Simulation summary

PET-OMAD-S (machine-learned potential) gives In5NP3As in Imm2 a compression modulus of 72 GPa.
r2SCAN gives KTlS in P2₁/m, No. 11 a formation enthalpy of -0.90 eV atom⁻¹.
HSE06 gives AgCd₂AlS₄ in I4̄2m, No. 121 a formation enthalpy of -0.82 eV atom⁻¹.
optB88-vdW gives Pt₄Si₃Ge₅ in P4̄3m, No. 215 (remark: doubtful) an E_mix (ref. PtSi₂ and PtGe₂, both Fm3̄m) of 28.94 meV per atom.